Calculated properties

optB88-vdW predicts that Sn3Se4 in C2/m (external pressure of 4.5 GPa) has a DOS within ~0.2 eV of EF of 0.343 states/eV per atom.
PBEsol gives Ca2TiRh3 in R-3m (+3.6% biaxial strain in the (11-20) plane, other dimensions held) a DOS within ~0.2 eV of EF of 0.891 states/eV per atom, a ΔE vs. the undeformed cell of 34.56 meV atom⁻¹ and an average in-plane stress (σxx + σyy)/2 (tensile > 0) of 8.306 GPa.
HSE06 predicts that Ag2SnP2 in P-3m1 has a DOS within ~0.2 eV of EF of 0.254 states/eV per atom.
HSE06 predicts that Nb4W in I4/m has a DOS within ~0.2 eV of EF of 1.007 states/eV per atom.
LDA predicts that Ni3Co4Al in P4/mmm has a DOS within ~0.2 eV of EF of 1.222 states/eV per atom, a DOS spin polarization near EF of -63.84 % and a maximum local spin moment of 1.513 Bohr magnetons.
r2SCAN-L gives Mo3Co2Cu3 in R32 a DOS within ~0.2 eV of EF of 0.994 states/eV per atom.
MS-B86bl gives HgSnS in Cmcm (external pressure of 1 GPa) a DOS within ~0.2 eV of EF of 0.086 states/eV per atom.
HSE06 gives SnMoSSe3 in Pm (remark: doubtful: the average over energy may be far from the value at the Fermi level itself, and can even change the other way) a DOS within ~0.2 eV of EF of 0.197 states/eV per atom.